| compound | symmetry | case | theory | result |
|---|---|---|---|---|
| γ-GaSe | R3m | neutral Ga-on-Se antisite defect (GaSe) (site 1 of 2), 52 atoms per supercell | PBE+D3 | net spin moment of the cell 0.992 μB; largest spin moment on one atom 0.307 μB |
| SnZrS₄ | P2/m | sheet, 2 monolayers | rev-vdW-DF2 | cleavage energy 0.37 J/m2 |
| Cs3SnPb2I9 | P-3m1 | - | SevenNet-0 (machine-learned potential) | volume 51.5 Å³/atom |
| SnGaAl₂Nb₁₂ | Fm3̄ | - | r²SCAN | energy of formation -0.23 eV/atom |